PET-OMat-S+D3(BJ) (machine-learned potential) run on cubic diamond (C), biaxial ε∥ = +2%, (110) plane finished: energy relative to the unstrained cell = 16.36 meV/atom, mean in-plane stress, positive in tension = 22.38 GPa
MACE-MPA-0 (machine-learned potential) run on orthorhombic MoW2Si6 in C222, +4.5% [100] uniaxial strain finished: energy relative to the unstrained cell = 32.82 meV/atom, uniaxial stress, positive in tension = 16.02 GPa
DFT (r2SCAN) run on tetragonal ordered TiTa0.5Nb0.5Ru2 in P4/mmm, -1% [110] uniaxial strain finished: energy relative to the unstrained cell = 1.221 meV/atom, uniaxial stress, positive in tension = -2.519 GPa
DFT (PBE) run on PtSSe, 2D sheet, +2% in-plane biaxial strain finished: energy relative to the unstrained cell = 8.708 meV/atom, mean in-plane stress, positive in tension = 1.889 N/m
PET-OMat-S+D3(BJ) (machine-learned potential) run on orthorhombic MgCaAsI in Pmm2, biaxial ε∥ = +1%, (001) plane finished: energy relative to the unstrained cell = 0.608 meV/atom, mean in-plane stress, positive in tension = 0.278 GPa
DFT (r2SCAN) run on hexagonal ordered Mg0.5Zn0.5O in P-6m2, +1.6% [0001] uniaxial strain finished: energy relative to the unstrained cell = 1.322 meV/atom, uniaxial stress, positive in tension = 2.492 GPa
Stillinger-Weber (force field) run on ZnS in P63mc, +0.8% biaxial strain in the (11-20) plane finished: energy relative to the unstrained cell = 0.742 meV/atom, mean in-plane stress, positive in tension = 0.749 GPa
DFT (PBEsol) run on orthorhombic Sn2CSi5 in Cmm2, -1% [100] uniaxial strain (remark: doubtful) finished: energy relative to the unstrained cell = 0.577 meV/atom
PET-OMat-S (machine-learned potential) run on GeSi2O6 in C222, +2% uniaxial strain along [001] finished: energy relative to the unstrained cell = 1.535 meV/atom, uniaxial stress, positive in tension = 1.673 GPa
MACE-MPA-0 (machine-learned potential) run on cubic Mn2CoFe in F-43m, biaxial ε∥ = -1%, (111) plane finished: energy relative to the unstrained cell = 2.171 meV/atom, mean in-plane stress, positive in tension = -3.235 GPa
MACE-MPA-0 (machine-learned potential) run on monoclinic Sn2Cu5Ag in Pm, biaxial ε∥ = +2%, (100) plane finished: energy relative to the unstrained cell = 4.712 meV/atom, mean in-plane stress, positive in tension = 2.430 GPa
DFT (PBE) run on cubic GaMo6As in Pm-3, biaxial ε∥ = -1%, (001) plane finished: energy relative to the unstrained cell = 4.624 meV/atom, mean in-plane stress, positive in tension = -4.748 GPa
PET-OMat-S (machine-learned potential) run on Ga-II in I-43d, -3% [110] uniaxial strain finished: energy relative to the unstrained cell = -4.444 meV/atom, uniaxial stress, positive in tension = -0.521 GPa
SevenNet-l3i5 (machine-learned potential) run on wurtzite GaN, +3% (0001) biaxial strain, out-of-plane dimension fixed finished: energy relative to the unstrained cell = 27.35 meV/atom, mean in-plane stress, positive in tension = 11.66 GPa
CHGNet 0.3.0 (machine-learned potential) run on tetragonal Pd2LaSi2 in I4/mmm, +1.5% (001) biaxial strain, out-of-plane dimension fixed finished: energy relative to the unstrained cell = 6.018 meV/atom, mean in-plane stress, positive in tension = 3.622 GPa
PET-OMat-S (machine-learned potential) run on cubic BiPtDy in F-43m, biaxial ε∥ = -2.25%, (001) plane finished: energy relative to the unstrained cell = 12.76 meV/atom, mean in-plane stress, positive in tension = -3.715 GPa
MACE-MPA-0 (machine-learned potential) run on tetragonal SnRuSr2O6 in I4/m, +1% (100) biaxial strain, out-of-plane dimension fixed (remark: not the ground state) finished: energy relative to the unstrained cell = 2.670 meV/atom, mean in-plane stress, positive in tension = 3.147 GPa
SevenNet-l3i5 (machine-learned potential) run on CaAgAs in P63/mmc, +3% uniaxial strain along [11-20] finished: energy relative to the unstrained cell = 4.358 meV/atom, uniaxial stress, positive in tension = 2.042 GPa
PET-OMAD-S (machine-learned potential) run on B2 PtAl in Pm-3m, +1.5% biaxial strain in the (001) plane finished: energy relative to the unstrained cell = -3.028 meV/atom, mean in-plane stress, positive in tension = -2.870 GPa
PET-MAD-S 1.6 (machine-learned potential) run on orthorhombic SnAuNi2 in Cmcm, -2.4% [100] uniaxial strain finished: energy relative to the unstrained cell = 0.904 meV/atom, uniaxial stress, positive in tension = -0.930 GPa
DFT (PBE) run on Hf3ZrO8 in Amm2, +3.38% shear strain between [010] and [100] finished: energy relative to the unstrained cell = 6.720 meV/atom, shear stress = 5.626 GPa
DFT (LDA) run on demicheleite-(I) (BiSI), uniaxial strain ∥ [100]: -4.5%, transverse dimensions constant finished: energy relative to the unstrained cell = 11.53 meV/atom, uniaxial stress, positive in tension = -3.111 GPa
rigid-ion Morse (force field) run on tetragonal SnTiBa2O6 in P4/mmm, +1% (001) biaxial strain, out-of-plane dimension fixed finished: energy relative to the unstrained cell = 2.880 meV/atom, mean in-plane stress, positive in tension = 3.341 GPa
PET-OMAD-S (machine-learned potential) run on VAlSe4, 2D sheet, -0.75% in-plane biaxial strain finished: energy relative to the unstrained cell = 0.885 meV/atom, mean in-plane stress, positive in tension = -0.569 N/m